* amorphous oxide of Ga and Zn in the atomic ratio 5:1, O atom (bonded to 3 Ga; 2.62 Å from the defect) (the lower in coupling of 2 such) at interstitial H (charge -1; as H on metal; nearest metals Ga at 1.6 Å, Ga at 2.6 Å, Ga at 2.7 Å, Ga at 2.8 Å and Zn at 2.9 Å): LAK on r2SCAN geometries (remark: such values missed their lab check; a learned potential made the glass; usually not the lowest form at this charge; the sign means little, as η is near 1) quadrupole coupling C_Q of ¹⁷O 3.64 MHz
* amorphous In-Ga oxide (In:Ga = 1:1), O atom (bonded to 1 In and 2 Ga at 1.85 to 2.11 Å), defect-free, quenched sample 8: LAK on r2SCAN geometries (remark: such values missed their lab check; a learned potential made the glass) quadrupole coupling C_Q of ¹⁷O 5.92 MHz